When HfTiNbN3 [Imm2] is calculated with PET-OMat-S (machine-learned potential), the E_f is -1.52 eV/atom.
We ran TPSS on a neutral H_i center in ordered Zn2Sn0.5Si0.5O4 [I-4] (simulation box of 28 atoms) and found that its computed largest energy gap near the Fermi level is 1.731 eV and its computed energy gap between occupied and unoccupied states is 0.000 eV.